Simulation summary

We ran LAK on r2SCAN geometries on an In atom (bonded to 6 O; 3.59 Å from the defect) at interstitial H (charge -1; as H on metal; nearest metals Zn at 1.7 Å, Zn at 1.8 Å, Zn at 1.9 Å, Zn at 2.4 Å and Ga at 3.1 Å) in amorphous In-Ga-Zn oxide (In:Ga:Zn = 1:3:6) (remark: such values missed their lab check, which had only other elements; a learned potential made the glass; usually not the lowest form at this charge; includes a lasting rearrangement of the glass) and found that its ¹¹⁵In NQCC (C_Q) is -198 MHz.

When substitutional F on the O site neighboring substitutional Mg on the Al site (FO–MgAl) in rhombohedral LaAlO3 (in its lowest form at each charge) is calculated with HSE06 (remark: rough, as the host's stress is far from linear; not checked against measurements), the relaxation volume (charge state +1, electron reservoir at the VBM) is 7.9 Å³ and the relaxation volume in charge state +1 with the Fermi level at the conduction band minimum is 6.4 Å³.

When substitutional Sc on the Ga site neighboring a N-site vacancy (ScGa–VN) in wurtzite GaN (charge -1, spin 1, about Cs symmetry, nucleus: N with 4 Ga at 1.92 to 2.00 Å, 3.64 Å from the atom with the most spin, mean of 4 alike) is calculated with DD-PBE0 on HSE06 geometries (remark: the ground state is unsure), the a_iso(¹⁴N) is 16.6 MHz, the ¹⁴N dipolar HFCC A_dip (A∥ = A_iso + 2A_dip) is 1.58 MHz, the ¹⁴N nuclear quadrupole coupling constant is -0.18 MHz and the atomic spin population (Voronoi partitioning) is 0.073 electrons.

We ran a mean-field microkinetic model on r2SCAN+rVV10//rev-vdW-DF2 (worse than guessing on published processes) on two-step thermal ALD cycle (Ti(N(CH3)2)4 / SiH3CH3) depositing TiSi2 on Si-terminated C49-TiSi2(021) with axes a < c < b (doses: 10 Pa for 2 s then 100 Pa for 10 s, with 5 s purges) (remark: this model missed its lab check; the model has no sink for the precursor's carbon, so any that stays limits growth; saturation is unsure, as dense layers rebuild the surface; no growth of TiSi2, with solid TiN favoured; that may be false, as this functional puts deposition too far uphill) and found that its net growth per cycle of silicon at a deposition temperature of 200 °C is 0.00 atoms/nm² and its net growth per cycle of titanium at a deposition temperature of 200 °C is 0.00 atoms/nm².

When the pre-reactive complex for the protonolysis reaction Hf(NH2)3Cl + NH3 → Hf(NH2)4 + HCl in the gas phase (singlet) is calculated with ωB97X-D3(BJ), the ΔS with respect to the free reactants at 298 K and 1 bar is -134.6 J/(mol K) and the Hirshfeld fragment charge (first reactant) is -0.25 e.

When an In atom (with a share of the trapped electrons; neighbours O at 2.06, 2.20 and 2.30 Å; nearest metal Zn at 2.64 Å; 3.51 Å from the defect) at interstitial H (charge -1; as a hydroxyl; nearest metals Ga at 2.6 Å, Ga at 2.7 Å, In at 2.9 Å, Ga at 3.0 Å and Ga at 3.4 Å) in amorphous form of InGaZnO4 is calculated with r²SCAN (remark: a learned potential made the glass; metals trap two of the electrons, and in HSE06 such forms are almost never as stable as charge +1; includes a lasting rearrangement of the glass), the Δns in the atomic sphere relative to the same atom without the defect is 0.17.

When Ga at the Mo(110)/TiN(001) coincidence interface (one solute atom per 0.84 nm², matched at 12:10 surface cells, rotated by 26.2°, TiN strained by -1.9% and -4.1%) is calculated with r²SCAN (remark: not checked against measurements; an idealized interface, with no sites tried inside the TiN), the segregation energy at the most stable site, relative to a substitutional site in bulk Mo (negative = favorable segregation) is -0.60 eV.

We ran rev-vdW-DF2 on Fe_Mo with an adjacent Se vacancy in freestanding single-layer 2H-MoSe2 and found that its preferred charge state when the Fermi level lies at the middle of the band gap is 0.00 e.

When C on O's site next to Li on Ga's site in β-Ga2O3 (C2/m) (charge +1, spin 1/2, on the Ga site with 6 O at a mean 2.00 Å and the O site with 4 Ga at a mean 2.01 Å, about Cs symmetry, nucleus: Li with 3 O at 1.78 to 1.92 Å and 1 C at 2.11 Å, part of the defect, 2.11 Å from the atom with the most spin) is calculated with HSE06 (remark: this charge is never the stable one), the smallest-magnitude principal component of the ⁷Li HFC tensor is 16.8 MHz, the intermediate-magnitude principal value of the ⁷Li hyperfine tensor is 16.9 MHz and the A(⁷Li) principal value (largest in magnitude) is 29.6 MHz.

When IrF6* → IrF5* + F* on Ir(211) precovered with 11.0 F/nm² (1.09 nm² cell) is calculated with harmonic transition-state theory on optB88-vdW//rev-vdW-DF2 (remark: the same calculation in rev-vdW-DF2 missed its lab check on clean surfaces' barriers; the barrier may be too high, as the path starts above the reactants' lowest state; the layer rearranges into a higher form than its reference, and a lower one may exist; a lower path, on which other bonds change too, may exist; may be too fast, as any rise to the separated fragments isn't counted), the log10 of the probability of reaction per impinging gas molecule at 300 °C, provided the layer does not block it is -6.4.

When a C atom (in C16H41HfN4; bonded to 3 H and C; one of 8 alike) of reacted Hf(NEt2)4 (turned into C16H41HfN4 (with H from the slab, on O)) on monoclinic HfO2(-111) hydroxylated to 2.3 bridged and 2.3 terminal OH groups/nm² (coverage 0.57 per nm²) is calculated with HSE06 ΔSCF on r2SCAN+rVV10 geometries (remark: its lab check passed, but had no case like this; other products may be lower), the C 1s core-level binding energy (CLBE, from the surface's pre-adsorption vacuum level, aligned to one measured peak) is 289.37 eV.

We ran HSE06 on an O vacancy near the interface of SiO2 on Si(111) (2.4 Å into the amorphous SiO2 from interface 1, at a site bonded to 2 Si) (remark: one site in one model; a metastable level; the carrier is trapped on other atoms nearby; its rebonding leaves an atom further out short of a bond; this method missed its lab check) and found that its +2/+1 CTL with respect to the VBM of Si is 0.01 eV, its CTL (+2/+1) depth below the Si CBM is 1.12 eV, its trap energy ET − EV for the +2/+1 transition, with respect to the a-SiO2 valence band is 3.54 eV and its energy from the +2/+1 transition level up to the amorphous SiO2 CBM is 3.94 eV.